Ca₅Cr₃O₁₂Cl [P6₃] by r2SCAN+U => ρ 3.22 g/cc
Ba₂MgPd₄Sb₃ [P4̄m2] by r2SCAN => ρ 7.53 g/cc
tricopper silicide [Fm3̄m] by r2SCAN => ρ 7.77 g/cc
WCo3 [P-6m2] by r2SCAN (remark: elastically unstable) => ρ 12.2 g/cc